Computed values

tetragonal silver indium ditelluride (I-42d) by HSE06 + SOC -> intrinsic thermopower at 600 K -444 uV/K, intrinsic thermopower at 900 K -287 uV/K